Simulation summary

| crystal | symmetry | case | method | remark | total spin magnetic moment of the cell [μ_B] | largest on-site spin moment [μ_B] |
|---|---|---|---|---|---|---|
| MoSSe | P$\bar{6}$m2 | Cl-for-Se substitution (Cl$_{\mathrm{Se}}$), 1 out of 8 | PBE+D3(BJ) | doubtful | 0.220 | 0.045 |
| Hg$_6$Se$_5$Te | P3m1 | neutral Hg vacancy (V$_{\mathrm{Hg}}$) (site 5 of 6), supercell size: 36 atoms | r2SCAN+D3(BJ)-ATM | doubtful | 0.302 | 0.032 |